Calculated properties

PBE0-D3(BJ)//ωB97X-D3(BJ) run on the gas-phase ion-pair formation e⁻ + SiPh(OMe)2 → Si(OMe)2⁺ + Ph⁻ + e⁻ (remark: not checked against measurements) finished: Eth (thermochemical, 0 K) = 9.74 eV